Computed values

formula & symmetry & case & theory & near-Fermi-level density of states (DOS, window half-width ≈ 0.4 eV) [states/eV per atom] \\
\hline
Al2As2GaN2Sb & P3m1, no. 156 & 2 + 2 superlattice & SCAN & 0.099 \\